Computed values

formula	method	remark	harmonic Gibbs free energy of adsorption at 10 Pa and 200 °C [eV]	harmonic Gibbs free energy of adsorption at 10 Pa and 300 °C [eV]	harmonic Gibbs free energy of adsorption at 10 Pa and 400 °C [eV]
SiI3CH2CHCH2 adsorbed on Ni-terminated δ-Ni2Si(100) (axes b < a < c)	optB88-vdW//rev-vdW-DF2	the same calculation in rev-vdW-DF2 missed its lab check on binding energies; some starts fell apart, so it may be short-lived	-0.87	-0.55	-0.23
adsorbed CH$_3$CCH on the Si termination of C49-TiSi$_2$(021) (indexed with a < c < b)	rev-vdW-DF2	this method missed its lab check on binding energies	-0.87	-0.60	-0.32